Computed values

When Ca<sub>3</sub>Sn<sub>2</sub>O<sub>7</sub> (Cmmm) is calculated with r²SCAN, the formation energy is -2.3 eV/atom.
When MgScZr<sub>2</sub>C (P4/mmm) is calculated with r²SCAN, the formation energy is -0.4 eV/atom.
We ran PET-MAD-S 1.6 (machine-learned potential) on RaBaSrSe<sub>3</sub> (C2/m) and found that its formation energy is -2.3 eV/atom.
We ran r²SCAN on ordered CdS<sub>0.25</sub>Se<sub>0.75</sub> (Pm) and found that its formation energy is -0.8 eV/atom.
When Al<sub>2</sub>CF<sub>2</sub> (P-3m1) is calculated with PET-MAD-S 1.6 (machine-learned potential), the formation energy is -1.9 eV/atom.
We ran PBEsol on CdSnZn<sub>2</sub>Te<sub>4</sub> (I-4) and found that its formation energy is -0.2 eV/atom.
We ran r²SCAN on ordered LaRuSi<sub>0.5</sub>Ge<sub>0.5</sub> (Imma) and found that its formation energy is -0.8 eV/atom.
When Sc<sub>3</sub>CuO (Pm-3m) is calculated with PBEsol, the formation energy is -1.3 eV/atom.
Measurements on KAlO2 (Pbca) find a formation enthalpy of -1141 kJ/mol (298 K). We ran RPA@r2SCAN on KAlO2 (P63/mmc) and found that its formation energy is -2.7 eV/atom.
We ran PET-OMat-S (machine-learned potential) on ordered In<sub>0.4</sub>Al<sub>0.6</sub>N (R3m) and found that its formation energy is -0.7 eV/atom.
When NaLiMgTe2 (P3m1) is calculated with PBEsol, the formation energy is -0.9 eV/atom.
We ran LDA on ordered Mg<sub>2</sub>In<sub>0.5</sub>Ga<sub>0.5</sub>SbN<sub>4</sub> (Pm) (remark: doubtful: it includes the strain energy of another functional's geometry) and found that its formation energy is -0.5 eV/atom.
When Ba<sub>2</sub>Zn<sub>4</sub>Bi<sub>3</sub>P (C222) is calculated with MACE-MPA-0 (machine-learned potential) (remark: doubtful: it relaxed to a cell whose proportions differ from the given one's by over 8%), the formation energy is -0.4 eV/atom.
We ran r2SCAN+rVV10 on Zr5S2Se6Te2 (P3m1) and found that its formation energy is -1.5 eV/atom.
We ran TM on In<sub>4</sub>NP<sub>2</sub>As (Pmm2) and found that its formation energy is 0.0 eV/atom.
In experiments on Bi2S3 (Pnma), the formation enthalpy is -143.1 kJ/mol, or -0.2966 eV/atom (orthorhombic, 298 K). When bismuthinite (Bi2S3) (Pnma) is calculated with vdW-DF2, the formation energy is -0.5 eV/atom.
We ran SevenNet-0 (machine-learned potential) on W<sub>2</sub>Cu (P-3m1) and found that its formation energy is 0.3 eV/atom.
We ran r2SCAN+D3(BJ) on Ca<sub>6</sub>HfO<sub>8</sub> (Fm-3m) and found that its formation energy is -3.4 eV/atom.
We ran HSE06 on Hf2CuB2 (Cmmm) (remark: doubtful: it includes the strain energy of another functional's geometry) and found that its formation energy is -0.7 eV/atom.
We ran SCAN+rVV10 on Ba<sub>2</sub>InAlO<sub>5</sub> (Imma) (remark: doubtful: it includes the strain energy of another functional's geometry) and found that its formation energy is -2.9 eV/atom.
We ran PET-MAD-S 1.6 (machine-learned potential) on Rb<sub>2</sub>NbSeI<sub>2</sub>Br<sub>3</sub> (Fmm2) and found that its formation energy is -1.4 eV/atom.
When LaNiGe (I41md) is calculated with optB86b-vdW (remark: doubtful: it includes the strain energy of another functional's geometry), the formation energy is -0.8 eV/atom.
We ran PBEsol on Sr<sub>8</sub>RuIr<sub>3</sub> (Pm-3m) and found that its formation energy is 0.1 eV/atom.
We ran LDA on Ba<sub>2</sub>Cu<sub>2</sub>HfSe<sub>3</sub>S<sub>2</sub> (C2/m) (remark: doubtful: it includes the strain energy of another functional's geometry) and found that its formation energy is -1.4 eV/atom.
We ran HSE06 on SrCaMgS<sub>3</sub> (C2/c) and found that its formation energy is -2.0 eV/atom.
When Al4P3As (R3m) is calculated with WC (remark: doubtful: it includes the strain energy of another functional's geometry), the formation energy is -0.6 eV/atom.
When LaPt<sub>4</sub>Ag (F-43m) is calculated with HSE06 (remark: doubtful: it includes the strain energy of another functional's geometry), the formation energy is -0.8 eV/atom.
We ran vdW-DF-cx on Cd<sub>5</sub>SnS<sub>5</sub>Te (P3m1) (remark: doubtful: it includes the strain energy of another functional's geometry) and found that its formation energy is -0.5 eV/atom.
We ran PBEsol on V<sub>6</sub>Ge<sub>2</sub>P (P-62m) and found that its formation energy is -0.6 eV/atom.
When MgRh<sub>5</sub> (P-62m) is calculated with MACE-MPA-0 (machine-learned potential), the formation energy is -0.1 eV/atom.
We ran LDA on Sr2Y (I4/mmm) (remark: doubtful: it includes the strain energy of another functional's geometry) and found that its formation energy is 0.2 eV/atom.
When Rb<sub>2</sub>H<sub>2</sub>SSe (Pm) is calculated with SevenNet-l3i5 (machine-learned potential), the formation energy is -0.7 eV/atom.